Calculated properties

G0W0 from r2SCAN (with r2SCAN's spin-orbit coupling added) run on InNbBr6 (indium niobium bromide) [P312] finished: calculated least direct gap by G0W0 with spin-orbit coupling = 0.74 eV, calculated excess of the least direct gap over the band gap by G0W0 with spin-orbit coupling = 0.02 eV
DFT-r2SCAN run on Ge2As2S7 [Pc], (100) facet finished: surface energy = 0.01 J/m2
DFT-r2SCAN run on RuSb2S [P21/c] finished: formation energy = -0.30 eV/atom
DFT-r2SCAN run on NaCa2Lu2AsS4 [C2/m], (201) facet finished: surface energy = 0.67 J/m2